[r2SCAN on HSE06 geometries] monoclinic hafnium oxide, F-Ba pair (F(O)–Ba(Hf)), charge 0, spin 1/2, on the O site with 3 Hf at a mean 2.08 Å, about C1 symmetry, nucleus: O with 3 Hf at 2.05 to 2.11 Å, 2.66 Å from the atom with the most spin (remark: this charge is never the stable one): nuclear quadrupole coupling constant of ¹⁷O = -0.54 MHz, ∫(ρ↑ − ρ↓) dV over the atom's Voronoi cell = 0.028 electrons
[r2SCAN on HSE06 geometries] alpha-Al2O3 in R-3c, interstitial Ag, charge 0, spin 1/2, about C3 symmetry, nucleus: O with 4 Al at 1.80 to 2.00 Å, 4.42 Å from the atom with the most spin, mean of 3 alike (remark: this charge is never the stable one): nuclear quadrupole coupling constant of ¹⁷O = -2.25 MHz, ∫(ρ↑ − ρ↓) dV over the atom's Voronoi cell = 0.005 electrons
[r2SCAN on HSE06 geometries] bixbyite indium oxide, Zr-Mg pair (Zr(In)–Mg(In)), charge +1, spin 1/2, on the In site with 6 O at a mean 2.18 Å and the In site with 6 O at a mean 2.19 Å, about C1 symmetry, nucleus: O with 1 Mg at 2.19 Å and 2 In at 2.19 to 2.29 Å, with the most spin: nuclear quadrupole coupling constant of ¹⁷O = -11.3 MHz, ∫(ρ↑ − ρ↓) dV over the atom's Voronoi cell = 0.662 electrons
[r2SCAN on HSE06 geometries] monoclinic zirconia, Ge-Al pair (Ge(Zr)–Al(Zr)), charge 0, spin 1/2, about C1 symmetry, nucleus: O with 1 Al at 1.88 Å and 2 Zr at 2.02 to 2.15 Å, 2.61 Å from the atom with the most spin (remark: a lower, rearranged state exists): nuclear quadrupole coupling constant of ¹⁷O = -0.76 MHz, ∫(ρ↑ − ρ↓) dV over the atom's Voronoi cell = 0.021 electrons
[r2SCAN on HSE06 geometries] hafnon (hafnium silicate), Si-P pair (Si(Hf)–P(Si)), charge 0, spin 1/2, about C1 symmetry, nucleus: O with 2 Si at 1.66 to 1.78 Å and 1 Hf at 2.36 Å, 1.78 Å from the atom with the most spin: nuclear quadrupole coupling constant of ¹⁷O = -4.77 MHz, ∫(ρ↑ − ρ↓) dV over the atom's Voronoi cell = 0.052 electrons
[r2SCAN on HSE06 geometries] α-quartz silica in P3_221, Cu-Hf pair (Cu(i)–Hf(Si)), charge 0, spin 1/2, about C1 symmetry, nucleus: O with 2 Si at 1.63 to 1.64 Å and 1 Cu at 2.17 Å, 2.17 Å from the atom with the most spin (remark: this charge is never the stable one): nuclear quadrupole coupling constant of ¹⁷O = -4.90 MHz, ∫(ρ↑ − ρ↓) dV over the atom's Voronoi cell = 0.020 electrons
[r2SCAN on HSE06 geometries] MgO in Fm-3m, Ni on Mg's site, charge +1, spin 1/2, about D4h symmetry, nucleus: O with 5 Mg at 2.09 to 2.11 Å and 1 Ni at 2.13 Å, 2.13 Å from the atom with the most spin, mean of 2 alike: nuclear quadrupole coupling constant of ¹⁷O = -2.25 MHz, ∫(ρ↑ − ρ↓) dV over the atom's Voronoi cell = 0.098 electrons
[r2SCAN on HSE06 geometries] hexagonal La2O3 in P-3m1, Si on La's site next to interstitial O, charge 0, spin 1/2, about C1 symmetry, nucleus: O with 1 Si at 1.65 Å and 3 La at 2.59 to 3.15 Å, part of the defect, 2.2 Å from the atom with the most spin (remark: this charge is never the stable one): nuclear quadrupole coupling constant of ¹⁷O = -5.72 MHz, ∫(ρ↑ − ρ↓) dV over the atom's Voronoi cell = 0.405 electrons
[r2SCAN on HSE06 geometries] HfZrO4 (HZO) in Pc, O-W pair (O(i)–W(Hf)), polar orthorhombic phase, Hf and Zr in alternate (001) planes, charge -1, spin 1/2, about C1 symmetry, nucleus: O with 1 W at 2.10 Å, 2 Zr at 2.22 to 2.38 Å and 1 Hf at 2.31 Å, 2.1 Å from the atom with the most spin (remark: the sign means little, as η is near 1): nuclear quadrupole coupling constant of ¹⁷O = 1.53 MHz
[r2SCAN on HSE06 geometries] monoclinic gallium oxide, Zn-Ge pair (Zn(Ga)–Ge(Ga)), charge +1, spin 1/2, on the Ga site with 4 O at a mean 1.84 Å and the Ga site with 4 O at a mean 1.84 Å, about C1 symmetry, nucleus: O with 2 Ga at 1.91 to 2.03 Å and 1 Zn at 2.01 Å, with the most spin: nuclear quadrupole coupling constant of ¹⁷O = -7.41 MHz, ∫(ρ↑ − ρ↓) dV over the atom's Voronoi cell = 0.617 electrons